First-principles data

Calculations on the (101) surface of Sr-åkermanite (Sr2MgSi2O7) [P-421m] with r2SCAN meta-GGA yield a surface energy per unit area of 1.07 J/m^2.